AlH$_{2}$Cl/Ru(0001) by rev-vdW-DF2 → shortest bond from adsorbate Al to surface Ru 2.52 Å, shortest bond from adsorbate H to surface Ru 1.68 Å, Al-Cl bond length within the adsorbate 2.10 Å, longest Al-H bond length within the adsorbate 1.93 Å
Al(N(CH3)2)Cp adsorbed on Al-terminated RuAl(100) by rev-vdW-DF2 → shortest bond from adsorbate Al to surface Ru 2.41 Å, shortest bond from adsorbate Al to surface Al 2.66 Å, shortest bond from adsorbate N to surface Al 2.05 Å, Al-N bond length within the adsorbate 1.97 Å, C-N bond length within the adsorbate 1.47 Å, Al-C bond length within the adsorbate 2.21 Å